## A-type La₂O₃, Sb substitutional on La (Sb_La), q = +1, S = 1/2, approximately C_3v symmetry
r²SCAN on HSE06 geometries results
remark: this charge is never the stable one
N↑ − N↓ summed over all La atoms: 0.03 electrons
N↑ − N↓ summed over all O atoms: 0.61 electrons
N↑ − N↓ summed over all Sb atoms: 0.36 electrons